{"formula": "Mn2CoAl intermetallic", "sg": "F-43m", "xc": "the study of a magnetic slab (r2SCAN)", "theoretical band gap of the semiconducting spin channel at the surface [eV]": 0.00}